crystal	space group	method	remark	result
ordered HgSe₀.₈S₀.₂	R3m	r²SCAN+rVV10	only rough, in a semimetal	ratio of the second-greatest to the greatest of the three principal plasma energies 1
monoclinic Cr₃Se₄	-	r²SCAN	-	ratio of the second-greatest to the greatest of the three principal plasma energies 0.88; share of sunlight that a flat surface absorbs 65 %; transmittance of daylight through a film 10 nm thick 55 %; plasmonic quality −ε1/ε2 at 633 nm 0.00; reflectance at 633 nm 28 %; contrast of the reflectance between polarisations at 633 nm 6 points
Nb₂Co₃Si	P6₃/mmc	r²SCAN	-	ratio of the second-greatest to the greatest of the three principal plasma energies 0.89; share of sunlight that a flat surface absorbs 37 %; transmittance of daylight through a film 200 nm thick 0.00 %; plasmonic quality −ε1/ε2 at 555 nm 0.00; reflectance at 555 nm 57 %; contrast of the reflectance between polarisations at 555 nm 0 points
Hg2Cd	I4/mmm	r²SCAN	-	ratio of the second-greatest to the greatest of the three principal plasma energies 0.85; share of sunlight that a flat surface absorbs 21 %; transmittance of daylight through a film 10 nm thick 29 %; plasmonic quality −ε1/ε2 at 633 nm 1.57; reflectance at 633 nm 78 %; contrast of the reflectance between polarisations at 633 nm 22 points
Ti₅Ru	C2/m	r²SCAN	-	ratio of the second-greatest to the greatest of the three principal plasma energies 0.85; share of sunlight that a flat surface absorbs 42 %; transmittance of daylight through a film 10 nm thick 16 %; plasmonic quality −ε1/ε2 at 633 nm 0.00; reflectance at 633 nm 55 %; contrast of the reflectance between polarisations at 633 nm 3 points
Cr₂TiTe₄	C2/m	r²SCAN	only rough, in a semimetal	ratio of the second-greatest to the greatest of the three principal plasma energies 0.93
SrInBi2	P4/mmm	r²SCAN	-	ratio of the second-greatest to the greatest of the three principal plasma energies 1; share of sunlight that a flat surface absorbs 24 %; transmittance of daylight through a film 10 nm thick 27 %; plasmonic quality −ε1/ε2 at 633 nm 1.15; reflectance at 633 nm 76 %; contrast of the reflectance between polarisations at 633 nm 18 points
Tb2MnC4	Ibam	r²SCAN	-	ratio of the second-greatest to the greatest of the three principal plasma energies 0.74; share of sunlight that a flat surface absorbs 53 %; transmittance of daylight through a film 200 nm thick 0.00 %; plasmonic quality −ε1/ε2 at 555 nm 0.00; reflectance at 555 nm 41 %; contrast of the reflectance between polarisations at 555 nm 15 points
La4GeTe3	Pm-3m	r²SCAN+rVV10	-	ratio of the second-greatest to the greatest of the three principal plasma energies 1; share of sunlight that a flat surface absorbs 62 %; transmittance of daylight through a film 200 nm thick 0.00 %; plasmonic quality −ε1/ε2 at 555 nm 0.00; reflectance at 555 nm 33 %; contrast of the reflectance between polarisations at 555 nm 0 points
LaSc₂S₄	Pnma	r²SCAN	-	ratio of the second-greatest to the greatest of the three principal plasma energies 0.33; share of sunlight that a flat surface absorbs 74 %; transmittance of daylight through a film 200 nm thick 19 %; plasmonic quality −ε1/ε2 at 555 nm 0.00; reflectance at 555 nm 18 %; contrast of the reflectance between polarisations at 555 nm 3 points
NbMoB	Cmcm	r²SCAN	-	ratio of the second-greatest to the greatest of the three principal plasma energies 0.97; share of sunlight that a flat surface absorbs 42 %; transmittance of daylight through a film 200 nm thick 0.00 %; plasmonic quality −ε1/ε2 at 555 nm 0.00; reflectance at 555 nm 55 %; contrast of the reflectance between polarisations at 555 nm 4 points
Hf₂TiN	Immm	r²SCAN	-	ratio of the second-greatest to the greatest of the three principal plasma energies 0.67; share of sunlight that a flat surface absorbs 46 %; transmittance of daylight through a film 10 nm thick 24 %; plasmonic quality −ε1/ε2 at 633 nm 0.00; reflectance at 633 nm 55 %; contrast of the reflectance between polarisations at 633 nm 15 points